Computed values

initially bare TiN(100), then modified (added H: 22.4 per nm²), recoil ejection of NH3 from the surface, kick along the outward normal to the group NH3 as a whole, which has 1 N-Ti bond to the surface and whose N lies 0.64 Å below the highest atom, 0.71 nm² cell at 0 K, one trajectory after a recoil of 1.163 eV / r²SCAN molecular dynamics (remark: may be off, as the trajectory didn't conserve energy well) / strongest force attracting the NH₃ species back towards the surface: 0.93 eV/Å / outward z-displacement of NH₃ at the point of maximum force: 0.36 Å / polar emission angle of NH₃ on clearing the surface: 13 degrees / translational kinetic energy of NH₃ parallel to the surface at the moment of escape: 0.01 eV / internal kinetic energy E_kin,int of NH₃ on clearing the surface: 0.07 eV / E_k(slab) when the NH₃ gets clear of the surface: 0.06 eV
monoclinic HfO₂, Ca_Hf-C_O, charge 0, spin 1, on the O site with 3 Hf at a mean 2.08 Å, about C1 symmetry, nucleus: O with 3 Hf at 2.02 to 2.10 Å, 2.67 Å from the atom with the most spin / r²SCAN on HSE06 geometries (remark: in a test radical the isotropic part was over 25% off the all-electron value) / isotropic ¹⁷O hyperfine constant A_iso: -12.4 MHz / anisotropic ¹⁷O hyperfine coupling constant b (A∥ = a + 2b): -4.27 MHz
borophosphosilicate glass with three B and two P to 14 Si (modelled as Si28B6P4O75), reaction Si-O + H2S → Si-SH + H-O of one molecule with one Si-O bond, at one 1.66 Å bond picked for a low transition state, with the attacked Si bonded to 4 O, and the leaving O to 1 P and 1 Si at an angle of 123° to the bond / transition-state theory on r²SCAN+rVV10 (remark: not checked against measurements; the glass is a bond-switching model; other bonds change too; no tunnelling or back reaction) / log10 of the attempt frequency in s⁻¹ at 25 °C, including the zero-point energy factor: 11.7 / log10 of the rate constant in s⁻¹ from the pre-reaction complex at 400 °C: 2.7 / log10 of the attempt frequency in s⁻¹ at 400 °C, including the zero-point energy factor: 11.7 / log10 of the rate constant in s⁻¹ from the pre-reaction complex at 900 °C: 6.5 / log10 of the attempt frequency in s⁻¹ at 900 °C, including the zero-point energy factor: 11.7
single Bi adatom at an A step (with a square microfacet) of Ni(111) / transition-state theory on RPBE (remark: the same calculation in r2SCAN+rVV10 missed its lab check on barriers) / hop-over (roll-over) step-descent rate per path at 25 °C: 4000 s⁻¹ / hop-over (roll-over) step-descent rate per path at 100 °C: 190000 s⁻¹ / hop-over (roll-over) step-descent rate per path at 250 °C: 1.6e+07 s⁻¹ / hop-over (roll-over) step-descent rate per path at 400 °C: 1.9e+08 s⁻¹
thermal ALD of Ni2Al3 on Al-terminated Ni2Al3(10-11) from Ni(dmap)2, then AlH3(N(CH3)3), doses: 10 Pa for 2 s then 100 Pa for 10 s, with 5 s purges, dmap: 1-dimethylamino-2-propoxide / a mean-field microkinetic model on optB88-vdW//rev-vdW-DF2 (worse than guessing on published processes) (remark: this model missed its lab check; growth from the precursor alone may be false; the precursor already loosens a ligand as it lands; the model has no sink for the precursor's carbon, so any that stays limits growth; saturation is unsure, as dense layers rebuild the surface; the cycles deposit an excess of the co-reactant's metal, off the film's composition, with solid AlN favoured; the co-reactant alone keeps depositing its own metal) / net GPC (Al, 100 °C): 3800 atoms/nm² / net GPC (Ni, 100 °C): 3.2 atoms/nm² / net GPC (Al, 200 °C): 730000 atoms/nm² / net GPC (Ni, 200 °C): 1.5 atoms/nm²
CH₂CH₂I adsorbed on the Ir(111) surface with 1.9 preadsorbed Cp ligands per nm², lateral cell area: 1.61 nm² / optB88-vdW//rev-vdW-DF2 (remark: the same calculation in rev-vdW-DF2 missed its lab check on clean surfaces; the layer has a lower arrangement that the search missed) / formation energy taking CH₄(g), HI(g) and H₂(g) as reference states: 0.60 eV
SiGe [F-43m], recoiling Si atom, bonded to 4 Ge, 144-atom cell at 0 K, kicked along [-1 0.15 0.55], 46° from pointing at a bonded neighbour, on a line that passes 1.1 Å from the Ge atom 4.5 Å ahead / r²SCAN molecular dynamics / maximum displacement of the primary knock-on atom after a recoil of 51.4 eV: 3.56 Å / maximum displacement of the primary knock-on atom after a recoil of 56.3 eV: 3.61 Å / maximum displacement of the primary knock-on atom after a recoil of 61.6 eV: 3.66 Å
fluorinated wurtzite ZnO(10-10), with 11.9 F per nm², surface Zn atom (bonded to 3 F and O, and to O of the adsorbate; 1.2 Å below the adsorbate-free surface's top heavy atom) beside intact adsorbed HCOOH, coverage 0.75 per nm² / PBEsol ΔSCF on r²SCAN+rVV10 geometries (remark: its lab check passed, but had no case like this; the surface is metastable, as it has a lower form; at best metastable, as a reacted form is lower) / ΔBE(Zn 2p3/2) vs. the substrate peak: 0.37 eV
adsorbate-free Ru(0001), C atom (in C2H6N; bonded to 3 H and N; one of 2 alike) of the adsorbed product of the step Hf(NMe2)4 → Hf(NMe2)3* + NMe2*, at a coverage of 0.99/nm² / RPBE ΔSCF on r²SCAN+rVV10 geometries (remark: not checked against measurements; the product may have lower forms) / core-level C 1s binding-energy shift (relative to C bonded to 3 H and N in gaseous Hf(NMe2)4, a mean over 8 such atoms, after adding the adsorbate-free surface's work function): -0.74 eV
fourth intermediate in the aqueous cleavage of the Si-O bond of SiF3-OZr(OH)3 (a cluster model of a silicate of Zr) by water, 3 further explicit waters, in pure water, associative path; at this point: adduct / B3LYP-D4/C-PCM / Si–O distance to the leaving group: 1.865 Å
reaction Cu(hfac)2* → Cu(hfac)* + hfac* on Al-terminated θ-CuAl2(001) precovered with 10.9 H per nm², 1.83 nm² cell, hfac: hexafluoroacetylacetonate / r²SCAN+rVV10//rev-vdW-DF2 (remark: the same calculation in rev-vdW-DF2 missed its lab check on clean surfaces' barriers; the surface itself rearranges; the layer rearranges into a higher form than its reference, and a lower one may exist; it may split as it lands; the saddle has no imaginary mode on a rigid slab) / activation energy (E_a) relative to the adsorbed reactant state: 0.11 eV
bare WC(0001), ending in W, ordered monolayer of the carboxylic acid C5H10O2 (R-COOH → RCOO* + ½ H2, R = butyl), 5.47 molecules per nm², 2 per cell / r²SCAN+rVV10 on rev-vdW-DF2 geometries (remark: this kind of calculation missed its lab check; such changes were mostly too negative; a carboxylate has bent over, and binds through its carbon too) / work function difference (coated minus uncoated): -1.41 eV